| Compound | Space group | System | Method | V/N [A^3/atom] |
|---|---|---|---|---|
| MgLaNi2Bi2 | P-3m1 | - | SCAN | 21.3 |
| Sc3As2Se | #194 | -1.5% strain applied along the [0001] axis | PET-OMat-S (machine-learned potential) | 20.7 |